Calculated properties

Crystal, Space group, Theory, Remark, Fermi surface area (both spin channels included) [Å⁻²], Average Fermi velocity [×10⁵ m/s], Fermi-level DOS per atom [states/(eV atom)]
YCo2Si2, I4/mmm, r²SCAN with spin–orbit coupling, not checked against measurements, 20.5, 5.05, 0.421
D022-TiGa3, I4/mmm, RPBE, not checked against measurements, 20.6, 6.04, 0.374
B2 IrAl, Pm-3m, LAK, not checked against measurements, 11.5, 9.11, 0.176
molybdenum, -, r²SCAN (VASP), not checked against measurements, 48.4, 9.55, 0.540
Li2PdIn, F-43m, PBEsol, not checked against measurements, 34.3, 9.49, 0.368
tetragonal molybdenum disilicide, -, TASK, not checked against measurements, 5.00, 6.84, 0.0619
WRh3, P63/mmc, RPBE, not checked against measurements, 29.3, 3.95, 0.848
L12 TiIr3, -, r²SCAN with spin–orbit coupling, not checked against measurements, 35.4, 5.34, 0.679
NbRh3, Pm-3m, RPBE, not checked against measurements, 32.4, 5.82, 0.578
rhodium monoboride, P6_3/mmc, LAK, not checked against measurements, 16.4, 8.67, 0.125
CsCl-type rhodium aluminide, -, HSE06, not checked against measurements, 16.5, 9.99, 0.167
CaCu5-type SrCu5, -, TASK, not checked against measurements, 27.6, 8.19, 0.404
Ti3B4, Immm, PBEsol, not checked against measurements, 22.3, 4.46, 0.319
Pt2Al3, P-3m1, HSE06, not checked against measurements, 17.9, 12.0, 0.151
beta-brass (CuZn), Pm-3m, HSE06, not checked against measurements, 42.9, 16.6, 0.202
pentatungsten trisilicide, I4/mcm, RPBE, not checked against measurements, 19.4, 3.90, 0.514